Calculated properties

thermal ALD of Ni<sub>2</sub>Al<sub>3</sub> on Al-terminated Ni<sub>2</sub>Al<sub>3</sub>(10-11) using Ni(acac)2 followed by AlI<sub>3</sub> and then H<sub>2</sub>, doses: 10 Pa for 2 s then 100 Pa for 10 s then 100 Pa for 10 s, with 5 s purges, acac: acetylacetonate by a mean-field microkinetic model on optB88-vdW//rev-vdW-DF2 (worse than guessing on published processes) (remark: this model missed its lab check; the precursor already loosens a ligand as it lands; the model has no sink for the precursor's carbon, so any that stays limits growth; saturation is unsure, as dense layers rebuild the surface; no growth of Ni2Al3, with solid C favoured; that may be false, as this functional puts deposition too far uphill) => net growth per cycle of aluminum at a deposition temperature of 200 °C -0.0061 atoms/nm², net growth per cycle of nickel at a deposition temperature of 200 °C 0.00 atoms/nm², net growth per cycle of aluminum at a deposition temperature of 300 °C -0.0054 atoms/nm², net growth per cycle of nickel at a deposition temperature of 300 °C 0.00 atoms/nm², net growth per cycle of aluminum at a deposition temperature of 400 °C 0.00 atoms/nm², net growth per cycle of nickel at a deposition temperature of 400 °C 0.00 atoms/nm²